Computed values

α-cristobalite SiO2(101) with 4.9 single silanols per nm², band of the bend of CH bonded to two C and Hf (the 6th highest in wavenumber of 6 such; 3 modes per cell) at the reacting site after the step O-H* + HfCp(NMe2)3 → O-Hf(C5H5)(NMe2)2* + HNMe2, 1.6 nm² cell
functional: DFT (PBEsol)
remark: not checked against measurements; the product may have lower forms
infrared intensity (per cell, field normal to the surface): 50 km/mol

orthorhombic CaPtIn [Pnma, #62], r2SCAN cell and atomic positions, with c > a > b
functional: LAK + Boltzmann transport with a constant relaxation time
remark: the same calculation in r2SCAN missed its lab check on Hall coefficients for a constant mean free path; so anisotropic that a polycrystal's value can lie far from the mean
ordinary weak-field Hall coefficient at 295 K (negative if electron-like) (field along a): 5.05 ×10⁻¹⁰ m³/C
ordinary weak-field Hall coefficient at 295 K (negative if electron-like) (field along b): 0.364 ×10⁻¹⁰ m³/C
ordinary weak-field Hall coefficient at 295 K (negative if electron-like) (field along c): 2.25 ×10⁻¹⁰ m³/C
ordinary weak-field Hall coefficient at 295 K (negative if electron-like) (averaged over directions): 2.55 ×10⁻¹⁰ m³/C

the gas-phase reaction Mo(cyclo[CH2CHCHCHCHCHCH])(CO)2 + B(OH)(OSiH3)2 → MoH(cyclo[CH2CHCHCHCHCHCH])(OB(OSiH3)2)(CO)2, second reactant: a molecular model of boron's hydroxyl; surface modeled: silica
functional: ωB97X-D3(BJ)
H-O distance (broken bond, in the product): 3.51 Å
H-O Mayer bond order (broken bond, in the product): 0.00
Mo-H distance (new bond in the product): 1.68 Å
Mo-H Mayer bond order (new bond in the product): 0.81
Mo-O distance (new bond in the product): 2.09 Å
Mo-O Mayer bond order (new bond in the product): 0.56

gaseous Ru(O)H, name: hydridooxoruthenium
functional: ωB97X-D3(BJ)
zero-point energy: 0.227 eV